The recoil ejection of AsH from the surface of GaAs(110) with OH on all top-layer Ga sites and H on all top-layer As sites, one per site (kick along the outward normal to the group AsH as a whole, which has 3 As-Ga bonds to the surface and whose As lies 2.08 Å below the highest atom, 1.35 nm² cell at 0 K, one trajectory after a recoil of 8.669 eV) was studied in r2SCAN molecular dynamics, where its magnetic moment enclosed by the atom-centred spheres of the AsH at a simulation time of 120.49 fs equals 0.70 μB, its magnetic moment enclosed by the atom-centred spheres of the AsH at a simulation time of 151.02 fs equals 0.83 μB and its magnetic moment enclosed by the atom-centred spheres of the AsH at a simulation time of 182.52 fs equals 0.82 μB.